{"compound": "K₂PtH₆", "space_group": "Fm3̄m, #225", "system": "neutral H vacancy, 36-atom host supercell", "method": "DFT-PBE", "mean outward NN displacement Δr around the defect [Å]": 0.021, "maximum host-atom displacement [Å]": 0.032}
{"compound": "Al₂AsSb (010) surface", "space_group": "Cm, #8", "system": "7.9 Å thick", "method": "DFT (LDA)", "density of states within about 0.2 eV of the Fermi energy [states/eV per atom]": 0.370}
{"compound": "Y₂O₃ (0001) surface", "space_group": "R3̄c, #167", "system": "7.6 Å thick", "method": "DFT-PBE", "calculated bandgap [eV]": 2.59, "measured": "bulk Y2O3 (Ia-3): band gap = 5.6 eV (approximate)"}
{"compound": "WMoO₆", "space_group": "Pm, #6", "system": "neutral Mo antisite on the W site, 32 atoms per supercell, pure elements as reference", "method": "rev-vdW-DF2", "defect formation enthalpy ΔHf [eV]": 0.57}
{"compound": "Ag₂AlGaAs₂I₂ (100) surface", "space_group": "C2, #5", "system": "6.1 Å thick", "method": "HSE06@PBE", "calculated bandgap [eV]": 1.80}
{"compound": "Mg₇GeN₆", "space_group": "Ibam, #72", "method": "PET-OMAD-S (machine-learned potential)", "formation energy [eV per atom]": -0.71}
{"compound": "MgCd₂SeTe₂", "space_group": "P3m1, #156", "method": "DFT-PBE", "single-crystal elastic constant C13 [GPa]": 24.11, "single-crystal elastic constant C33 [GPa]": 62.72, "single-crystal elastic constant C44 [GPa]": 11.99, "Poisson's ratio (Voigt–Reuss–Hill average)": 0.334, "aggregate compressional wave velocity VP [km/s]": 3.390, "polycrystalline shear wave velocity [km/s]": 1.692}
{"compound": "SbBN₂", "space_group": "R3m, #160", "method": "MACE-MPA-0 (machine-learned potential)", "formation energy [eV per atom]": 0.32}
{"compound": "Li₄Cl₃Br (112̄0) surface", "space_group": "R3̄m, #166", "system": "5.6 Å thick", "method": "DFT-PBE", "mean nearest-neighbour (NN) spacing [Å]": 2.499, "separation of the film's two opposite outermost atomic planes [Å]": 4.003, "shortest interatomic contact [Å]": 2.419}
{"compound": "NbW2S5Se", "space_group": "Cm", "method": "PBE+D3(BJ)", "density of states within about 0.2 eV of the Fermi energy [states/eV per atom]": 0.341}
{"compound": "AlGa3P4", "space_group": "P-43m", "system": "neutral P-on-Ga antisite, 32-atom cell", "method": "DFT-PBEsol", "mean outward NN displacement Δr around the defect [Å]": 0.038, "maximum host-atom displacement [Å]": 0.038}
{"compound": "CdCoTe₂", "space_group": "R3m, #160", "method": "DFT-PBEsol", "remark": "not the ground state", "a [Å]": 4.257, "lattice constant c [Å]": 21.41, "calculated density [g cm⁻³]": 6.325}
{"compound": "1T-TiSe2", "space_group": "P-3m1", "system": "sheet, 1 layer", "method": "LDA (VWN)", "density of states within about 0.2 eV of the Fermi energy [states/eV per atom]": 0.319}
{"compound": "Na₂Re₂AsP", "space_group": "P4mm, #99", "system": "neutral Re antisite on the Na site (next to 4 As, 4 Na, 1 P and 4 Re), referenced to the elemental phases, 24 atoms per supercell, biaxial ε∥ = +3% in (001)", "method": "DFT-PBE", "defect formation enthalpy ΔHf [eV]": 2.75}
{"compound": "FeCoPd", "space_group": "Imm2, #44", "system": "neutral Fe antisite on the Co site, 27 atoms per supercell, pure elements as reference", "method": "DFT-PBEsol", "defect formation enthalpy ΔHf [eV]": -0.01}
{"compound": "Cd₂ZnS₃ (100) surface", "space_group": "I4̄m2, #119", "system": "4.1 Å thick", "method": "DFT-PBE", "calculated bandgap [eV]": 2.15}
{"compound": "GaAlP2", "space_group": "R3m", "system": "neutral P vacancy (next to 3 Ga and 1 P), 28-atom cell, from the pure elements", "method": "DFT-PBE", "defect formation enthalpy ΔHf [eV]": 2.31}
{"compound": "Pb₂STe (112̄0) surface", "space_group": "P3m1, #156", "system": "8.6 Å thick", "method": "DFT (LDA)", "calculated Eg^dir [eV]": 0.915}
{"compound": "Cs2S3", "space_group": "Cmc21", "method": "DFT-PBE", "remark": "doubtful: it includes the strain energy of another functional's geometry", "formation energy [eV per atom]": -1.01}
{"compound": "Al₂TeSe", "system": "neutral Se antisite on the Te site in a sheet, 36-atom host supercell", "method": "DFT-r2SCAN", "distance between the outermost atomic planes [Å]": 5.038, "mean outward NN displacement Δr around the defect [Å]": -0.070, "maximum host-atom displacement [Å]": 0.088}
{"compound": "GaAlNP (112̄0) surface", "space_group": "P3m1, #156", "system": "3.5 Å thick", "method": "DFT-PBEsol", "surface formation energy [J/m2]": 0.41}
{"compound": "Ga₂SeS", "space_group": "P6₃mc, #186", "system": "2D slab, 2 layers thick", "method": "DFT (LDA)", "remark": "doubtful", "electron affinity (EA) [eV]": 4.05}
{"compound": "MoGeSi", "space_group": "I4mm", "system": "(110) surface, 6.9 Å film", "method": "DFT-r2SCAN", "surface formation energy [J/m2]": 2.04}
{"compound": "In₂SbAs", "space_group": "P4̄m2, #115", "method": "DFT-PBE", "highest Gamma-point phonon wavenumber of the calculated cell [cm^-1]": 186.9, "ΔE_mix vs. F4̄3m InAs and F4̄3m InSb [meV atom⁻¹]": 21.19}
{"compound": "fluorite-type CoSi2", "space_group": "Fm-3m", "system": "(111) surface, 9.2 Å film", "method": "DFT-PBEsol", "density of states within about 0.2 eV of the Fermi energy [states/eV per atom]": 0.661}
{"compound": "In₆Te₄SeS", "space_group": "Cm, #8", "method": "SevenNet-l3i5+D3(BJ) (machine-learned potential)", "bulk modulus B [GPa]": 25}
{"compound": "α-cristobalite SiO₂ (100) surface", "system": "5.0 Å thick", "method": "DFT-PBE", "remark": "doubtful: it includes the strain energy of another functional's geometry", "surface formation energy [J/m2]": 0.65, "measured": "SiO2 (amorphous): mean surface energy = 0.259 J/m² (296 K, surface enthalpy, dried precipitated silica gel, heat of solution calorimetry)"}
{"compound": "LaY", "space_group": "P6̄m2, #187", "method": "vdW-DF-C09", "calculated bandgap [eV]": 0.00, "measured": "LaY (phase not stated): band gap = 0 eV (a metal, no gap)"}
{"compound": "TaSnSe₄", "space_group": "P2/m, #10", "system": "2D slab, 2 layers thick", "method": "DFT (LDA)", "cleavage energy [J/m2]": 0.35}
{"compound": "GeSSe", "space_group": "P2/m", "system": "sheet, 4 layers", "method": "PBE+D3", "calculated bandgap [eV]": 0.00}
{"compound": "B11 TiAg", "space_group": "P4/nmm", "system": "(100) surface, 5.7 Å film", "method": "DFT-r2SCAN", "remark": "doubtful: it includes the strain energy of another functional's geometry", "surface formation energy [J/m2]": 1.79}
{"compound": "B2 CoFe", "space_group": "Pm-3m", "system": "(110) surface, 10.0 Å film", "method": "MACE-MPA-0 (machine-learned potential)", "surface formation energy [J/m2]": 2.43}